crystal & space group & case & functional & remark & result \\
\hline
polar orthorhombic (Pca21) Hf0.25Zr0.75O2 with Ti on 6.25% of the cation sites & - & stress-free, one quasi-random Zr23Hf7Ti2O64 cell, single domain, axis 1 the long one and 3 along the polarization as counted from fluorite & r²SCAN & not checked against measurements & second-order elastic constant C11 284 GPa; second-order elastic constant C22 372 GPa; second-order elastic constant C33 370 GPa; second-order elastic constant C23 111 GPa; second-order elastic constant C13 67 GPa; second-order elastic constant C12 98 GPa \\
antipolar orthorhombic (Pbca) Hf0.5Zr0.5O2 with Sr on 3.12% of the cation sites, compensating vacancies on 1.56% of the O sites and uncompensated vacancies on 1.56% of the O sites & - & stress-free, one quasi-random Zr16Hf15SrO62 cell & GGA-PBEsol & not checked against measurements & pseudocubic short-axis length 5.014 Å; intermediate-length cell edge in the pseudocubic setting 5.086 Å; largest of the three pseudocubic cell lengths 5.245 Å \\
cobalt metal (Co) & P63/mmc & free-standing [0001] NW (diameter 1.34 nm), 54 atoms per repeat, 300 K, current along the wire & GGA-PBEsol & not checked against measurements; a lower magnetic state may have been missed; the k-mesh may miscount a channel & ballistic conductance 17.7 G₀; ballistic Landauer conductance per cross-sectional area G/A 0.973 ×10¹⁵ S/m²; area-normalized ballistic conductance relative to bulk 0.702; conductivity normalised by its bulk value at the same constant τ 0.655; G↑/(G↑ + G↓) in the ballistic limit (↑ = majority spin) 36 % \\
amorphous SiO2 with 2.1 OSiMe3 and 2.1 OH per nm² & - & band of the antisymmetric Si-C stretch of CH3 bonded to Si (mixed with the rock of CH3 bonded to Si; 5 modes per cell), 1.5 nm² cell & r2SCAN+rVV10 & one small patch, and a learned potential made the glass; less sure, as it couples to atoms that were held & contribution of the assigned motion to the band 45 % \\
Ta5N6 & P63/mcm & rhenium at the tantalum position, the lowest of the inequivalent sites & RPBE on r2SCAN geometries & not checked against measurements & heat of solution of rhenium (references: bulk Re and bulk Ta) 2.69 eV \\
polar o-phase (Pca21) Hf0.5Zr0.5O2 (001) layer between two grounded Si-terminated CoSi2 (001) contacts & - & 8 cation planes thick, ordered alloy, fluorite-type CoSi2 strained to fit the film, abrupt single-domain model, polarization counted from cubic fluorite, with 1 O added for each outermost cation at its top interface, polarized toward the top interface, planes counted from the interface that the polarization points away from & r2SCAN+rVV10 & not checked against measurements; the electrode is strained by up to 5.1%; an electrode reconstructed & out-of-plane polar off-centering of cations relative to anions in cation plane 8 0.27 Å \\
clean Cu(111) & - & surface Cu atom (bonded to 9 Cu, and to Sb of the adsorbate; level with the adsorbate-free surface's top heavy atom; one of 3 alike) beside reacted SbI3 (split into Sb (on Cu) and 3 × I (on Cu)), coverage 1.14 per nm² & r2SCAN+rVV10 & other products may be lower & min. Cu-Cu bond distance 2.44 Å; largest bond length d(Cu–Cu) 2.60 Å; copper–antimony bond distance to the adsorbate 2.50 Å \\
zircon-type hafnium orthosilicate & - & complex of carbon at the oxygen position and a missing oxygen atom, in the lowest form on its migration path & GGA-PBEsol & a rival form or path lies close; not checked against measurements & P_min (q = -2, EF at VBM), lowest principal value of the elastic dipole tensor Pij (P > 0 for expansion) 4.8 eV; intermediate principal value of the elastic dipole tensor (positive = expansive) for charge state -2, Fermi level at the VBM 6.6 eV; P_max(q = -2, EF = E_VBM), largest eigenvalue of the elastic dipole tensor (positive = expansion) 8.5 eV \\
H-covered Si(111) & - & reaction SnCl2(g) + H* → SnHCl2* (insertion in a surface bond) at a surface Si atom, 1.15 nm² cell & transition-state theory on HSE06-D3(BJ)//r2SCAN+rVV10 with a CCSD(T) cluster correction & not checked against measurements & log10 of the gas-surface reaction rate per available site (s⁻¹) at a reactant partial pressure of 1 Torr and 400 °C -6.7; log10 of the gas-surface reaction rate per available site (s⁻¹) at a reactant partial pressure of 1 Torr and 600 °C -4.8; log10 of the gas-surface reaction rate per available site (s⁻¹) at a reactant partial pressure of 1 Torr and 800 °C -3.6; log10 of the gas-surface reaction rate per available site (s⁻¹) at a reactant partial pressure of 1 Torr and 1000 °C -2.7; log10 of the first-order rate constant in s⁻¹ for barrier crossing from the adsorbed state at 400 °C 0.8; log10 of the first-order rate constant in s⁻¹ for barrier crossing from the adsorbed state at 600 °C 3.4 \\
a free-standing (100) film of 12 cation layers cut from tetragonal (P42/nmc) Hf0.5Zr0.5O2 & - & indexed on a 3.6 × 3.6 × 5.2 Å cell, Hf and Zr in alternate planes, bare & LDA on r2SCAN+rVV10 geometries & not checked against measurements & abs. face-to-face vacuum-level offset 0.01 eV \\
clean (001) face of ZrO2 in the monoclinic phase & - & surface Zr atom (bonded to 5 O, and to O of the adsorbate; 0.9 Å below the adsorbate-free surface's top heavy atom) beside reacted MeOH (split into CH3O (on Zr) and H (on O)), coverage 0.93 per nm² & HSE06 ΔSCF on r2SCAN+rVV10 geometries & its lab check passed, but had no case like this; the surface is metastable, as it has a lower form; its calibration, in a metal, may not carry over; other products may be lower; less sure for a transition metal in a compound & Zr 3d5/2 BE (vs. E_vac of the adsorbate-free surface, one-point calibration to experiment) 187.28 eV \\
[VOF2(H2O)3]/[VF2(OH)2(H2O)2]⁻ couple in aqueous solution & - & - & ωB97M-V/SMD//B3LYP-D4 with 12 explicit outer waters & the method's mean absolute error on like measurements is 0.19 V & standard redox potential (vs. SHE) 0.16 V \\
rhenium (Re) & P63/mmc & suspended (0001)-oriented film, 0.67 nm in thickness,, 3 atomic layers & RPBE on rescaled r2SCAN geometries & - & N(EF) 1.38 states/(eV atom) \\
amorphous indium gallium zinc oxide with an atomic ratio of In:Ga:Zn = 3:2:1 & - & In atom (neighbours O at 2.08, 2.13, 2.22, 2.26, 2.27 and 2.58 Å; nearest metal In at 3.17 Å; 2.59 Å from the defect) at interstitial H (charge +1; as a hydroxyl; nearest metals Ga at 2.4 Å, Zn at 2.4 Å, Zn at 2.6 Å, In at 2.6 Å and In at 2.7 Å) & HSE06 on r2SCAN geometries & such values missed their lab check, which had only other elements; a learned potential made the glass & C_Q (e²qQ/h) of ¹¹⁵In -241 MHz; EFG tensor asymmetry 0.87 \\
clean Rh(111) & - & Cl atom (in Cl2OW; bonded to W, and to Rh of the surface) of reacted WOCl4 (split into Cl2OW (on Rh) and 2 × Cl (on Rh)), coverage 1.01 per nm² & RPBE ΔSCF on r2SCAN+rVV10 geometries & not checked against measurements; other products may be lower & Cl 2p3/2 binding energy shift relative to Cl bonded to W in gas-phase WOCl4 (work function of the adsorbate-free surface added) -2.08 eV \\
reaction [Ta(C2H3O2)(OH)5]⁻(aq) ⇌ [TaO(C2H3O2)(OH)4]²⁻(aq) + H⁺(aq) & - & ligand, in any protonation state: acetate & DLPNO-CCSD(T)/CBS//B3LYP-D4 plus ωB97M-V/SMD solvation with no outer waters and a literature proton hydration energy & the same calculation in ωB97M-V/SMD missed its lab check; the method's mean absolute error on like measurements is 4.4 log units & −log₁₀ Ka (T = 25 °C) 7.8 \\
the gas-phase ligand exchange Mo(CH3)Cl3 + Al(CH3)3 → Mo(CH3)2Cl2 + Al(CH3)2Cl & - & - & collision theory for hard spheres 5 Å across & not checked against measurements; no saddle was found, and the real rate may be far lower & log10 rate constant (upper bound, cm3 molecule-1 s-1, 100 °C, high-P limit) -9.5; log10 rate constant (upper bound, cm3 molecule-1 s-1, 200 °C, high-P limit) -9.5; log10 rate constant (upper bound, cm3 molecule-1 s-1, 300 °C, high-P limit) -9.4; log10 rate constant (upper bound, cm3 molecule-1 s-1, 400 °C, high-P limit) -9.4 \\
boron nitride (BN) & F-43m & complex of oxygen at the nitrogen position and a missing nitrogen atom, charge +1, spin 1/2, about Cs symmetry, nucleus: O with 3 B at 1.54 to 1.55 Å, part of the defect, 2.27 Å from the atom with the most spin & r2SCAN on HSE06 geometries & this charge is never the stable one; in a test radical the isotropic part was over 25% off the all-electron value & ¹⁷O Fermi contact term -38.0 MHz; electron–nuclear dipolar coupling constant T for ¹⁷O (A∥ = A_iso + 2T) -4.94 MHz \\
reaction Cu(hfac)(cod)* → Cu(hfac)* + cod* on Al-terminated θ-CuAl2(001) precovered with 21.9 Cu per nm² & - & 1.83 nm² cell, cod: 1,5-cyclooctadiene, hfac: hexafluoroacetylacetonate & harmonic transition-state theory on RPBE//rev-vdW-DF2 & the surface itself rearranges; the layer rearranges into a lower form than its reference; an adsorbed state may be short-lived; it may split as it lands; the barrier may be far too high, as the path may not begin at the reactant's lowest pose; counts from the reactant's rearranged layer; the top may be too high, as its layer is in a higher form than the reactant's; the layer is metastable; only an estimate, as no saddle converged; may be too fast, as any rise to the separated fragments isn't counted; the reactant is unbound in this method, so this means little & log10 of the forward rate constant in s⁻¹ at 200 °C 8.2; log10 of the forward rate constant in s⁻¹ at 300 °C 8.9; log10 of the forward rate constant in s⁻¹ at 400 °C 9.4 \\
argutite (germanium oxide) & - & complex of nitrogen at the oxygen position and nitrogen at the oxygen position, charge 0, spin 1, about C2h symmetry, nucleus: O with 3 Ge at 1.88 to 1.92 Å, 2.69 Å from the atom with the most spin, mean of 4 alike & r2SCAN on HSE06 geometries & - & ¹⁷O quadrupole coupling constant 7.63 MHz; Voronoi atomic spin population ρ 0.020 electrons \\
lead zirconate titanate 50/50 (Pb2ZrTiO6) & R3m & iridium at the titanium position, in the growth that favours it most, with chemical potentials relative to the elements of 0 eV for Ir and -7.22 eV for Ti & r2SCAN with HSE06 band edges & not checked against measurements & formation energy E_f of the defect with charge -4 for a Fermi level at the top of the valence band 12.80 eV; formation energy E_f of the defect with charge -5 for a Fermi level at the top of the valence band 15.25 eV; formation energy ΔEf with the Fermi level at the center of the bandgap 0.76 eV \\
β-gallia & C2/m & strontium at the gallium position, charge +2, spin 3/2, on the Ga site with 6 O at a mean 2.00 Å, about Cs symmetry, nucleus: O with 2 Ga at 1.88 to 2.04 Å and 1 Sr at 2.39 Å, with the most spin, mean of 2 alike & PBEsol on HSE06 geometries & a lower, rearranged state exists; a state with opposed spins is lower; the ground state is unsure & ¹⁷O Fermi contact term -20.4 MHz; electron–nuclear dipolar coupling constant T for ¹⁷O (A∥ = A_iso + 2T) -23.5 MHz; ¹⁷O quadrupole coupling constant -6.30 MHz; Voronoi atomic spin population ρ 0.473 electrons \\
reaction Si2H6* → 2 SiH3* on Co/Si-terminated CoSi(100) precovered with 1.9 (EtCp) per nm² & - & 1.56 nm² cell & rev-vdW-DF2 & the barrier may be too high, as the path starts above the reactants' lowest state; a lower path, on which other bonds change too, may exist & r‡(Si–Si), breaking bond 3.33 Å; imaginary frequency of the transition state (magnitude, rigid slab) 202 cm⁻¹; transition-state net Bader charge of the adsorbate 0.03 e; ZPE(TS) − ZPE(reactant state) 0.01 eV \\
amorphous indium gallium zinc oxide with an atomic ratio of In:Ga:Zn = 1:2:1 & - & H atom (of a hydroxyl; nearest O at 0.970 and 2.19 Å; its O has Ga at 1.93 Å (which has 5 O), Ga at 1.94 Å (4 O)) at interstitial H (charge +1; as a hydroxyl; nearest metals Ga at 2.5 Å, Ga at 2.5 Å, Zn at 2.9 Å, In at 3.0 Å and In at 3.9 Å) & HSE06 on r2SCAN geometries & such values missed their lab check, which had only other elements; a learned potential made the glass & ²H QCC (C_Q) 0.284 MHz; EFG tensor asymmetry 0.09 \\